DFT results

gallium phosphide [F-43m, cubic], Bi substituting for P at an intrinsic stacking fault (ISF) on (111), charge state 0, relative to its bulk site / HSE06 on r2SCAN geometries (VASP) (remark: not checked against measurements) / site energy at 0.4 Å from the fault center toward the anion face (hexagonal stacking): -0.047 eV / site energy at 2.8 Å from the fault center toward the cation face (hexagonal stacking): -0.039 eV
silicon [P6$_{3}$/mmc, hexagonal], Ge-on-Si substitutional defect at the (0001)-plane I3 (T2) SF, charge state 0, relative to its bulk site / HSE06 on r2SCAN geometries (VASP) (remark: not checked against measurements) / E$_{site}$ at d = 1.2 Å from the fault center (hexagonal layer): -0.004 eV / site energy at 2.0 Å from the fault center (cubic stacking): 0.014 eV
SiC [P63mc], N on C's site at the single Shockley stacking fault (3,1) on (0001), 4H polytype, Zhdanov numbers counted towards the Si face, charge +1, relative to its hexagonal site in the bulk on the polar fault's lower-energy side / PBEsol on rescaled r2SCAN geometries (VASP) (remark: not checked against measurements; uncertain by about 0.005 eV from the potential step across the fault) / site energy ΔE in a cubic stacking environment, 0.9 Å from the centre of the planar defect towards the cation-terminated face: 0.111 eV / segregation energy E$_{seg}$ (negative if favorable) in locally cubic stacking, 1.6 Å from the fault center on the anion-face side: 0.038 eV / site energy at 4.1 Å from the fault center toward the anion face (hexagonal stacking): 0.001 eV
germanium [Fd-3m, cubic], Te_Ge at the (111) extrinsic stacking fault, charge state 0, relative to its bulk site / PBEsol on rescaled r2SCAN geometries (VASP) (remark: not checked against measurements; the reference site may not be converged; a lower structure may be missing) / site energy at 1.2 Å from the fault center (cubic stacking): -0.155 eV / E$_{site}$ at d = 2.0 Å from the fault center (hexagonal layer): -0.184 eV / site energy at 5.3 Å from the fault center (cubic stacking): -0.151 eV
GaAs [F-43m], Mg on Ga's site at the intrinsic stacking fault on (111), charge -1, relative to its site in the bulk on the polar fault's lower-energy side / HSE06 on r2SCAN geometries (VASP) (remark: not checked against measurements; uncertain by about 0.005 eV from the potential step across the fault) / site energy at 0.4 Å from the fault center toward the cation face (hexagonal stacking): -0.041 eV / site energy at 2.9 Å from the fault center toward the anion face (hexagonal stacking): -0.027 eV
C [Fd-3m], Tl on C's site at the intrinsic stacking fault on (111), charge -1, relative to its site in the bulk / PBEsol on rescaled r2SCAN geometries (VASP) (remark: not checked against measurements) / E$_{site}$ at d = 0.3 Å from the fault center (hexagonal layer): -1.056 eV / E$_{site}$ at d = 1.8 Å from the fault center (hexagonal layer): -0.424 eV